Calculated properties

Q: What does hybrid DFT (HSE06) give for C on O's site with added H near the interface of amorphous HfO2 on amorphous InGaZnO4 (1.0 Å into the amorphous InGaZnO4 from interface 2) (remark: one site in one model; a metastable level; the glass itself may hold the carrier; the passivant doesn't stay bonded at the defect; includes a wider rearrangement of the stack; this method missed its lab check)?
A: The transition level above valence band of amorphous InGaZnO4 (+4/+3) is 2.55 eV.

Task: estimate the TASK result for N-for-O substitution with extra H near the interface of a-SiO2 capping a-InGaZnO4 (model 2) (within non-crystalline InGaZnO4, 3.5 Å from interface no. 2) (remark: one site in one model; one charge is only metastable; the glass itself may hold the carrier; the passivant doesn't stay bonded at the defect; the same calculation in HSE06 missed its lab check).
Answer: transition level above valence band of amorphous InGaZnO4 (+1/0) -0.10 eV

Q: What does hybrid DFT (HSE06) give for oxygen interstitial near the heterointerface of an amorphous Al2O3 film on amorphous InGaZnO4 (0.9 Å from interface 2 in a-Al2O3, bonded to 2 O for q = +2 and to 3 Al for q = -2) (remark: one site in one model; a metastable level; not converged with the cell's size; this method missed its lab check)?
A: The transition level above valence band of amorphous InGaZnO4 (0/-1) is 2.59 eV, the transition level below conduction band of amorphous InGaZnO4 (0/-1) is 0.03 eV, the transition level above valence band of amorphous Al2O3 (0/-1) is 2.43 eV and the transition level below conduction band of amorphous Al2O3 (0/-1) is 3.01 eV.